First-principles data

formula & space group & method & unit-cell parameter a [Å] & crystal density [g/cm^3] & average nearest-neighbor distance [Å] & shortest interatomic contact [Å] & expt. \\
\hline
PdHg & P2$_1$3 & r2SCAN meta-GGA & 5.253 & 14.07 & 2.791 & 2.791 & a = 5.22 Å (FeSi type (B20)); PdHg (potarite, P4/mmm): density = 15.09 g/cm³ (calculated from cell, X-ray) \\